DFT results

[GGA-PBEsol] Au3VTe4 (space group P-43m), on the lattice of Ag3VTe4: softest optical mode frequency at q = 0 (negative if unstable) = 35.88 cm-1
[r²SCAN] AgF6GaSn (space group P312), (11-20)-plane biaxial strain: -3%, cell clamped out of plane (remark: without LO-TO splitting): highest-frequency Γ mode without LO–TO splitting = 537 cm-1